Computed values

phenacite-type Ge3N4; PBE0@PBE; calculated smallest direct gap 4.370 eV
AlSb (F-43m), -1.5% biaxial strain in the (110) plane; HSE06@PBE; calculated smallest direct gap 2.041 eV; vs experiment: unstrained AlSb (F-43m): smallest direct gap 2.22 eV (300 K)